{"formula": "Y7Cu3Te12", "sg": "P1", "xc": "r²SCAN+rVV10", "density of states effective mass for electrons [m_0]": 1.1, "Nc at 300 K [cm⁻³]": 2.7e+19, "E_CB2 − E_CB1 [eV]": 0.29, "effective mass of a hole (m*h) [m_0]": 0.51, "valence band DOS mass [m_0]": 0.83, "NV (300 K) [cm⁻³]": 1.9e+19}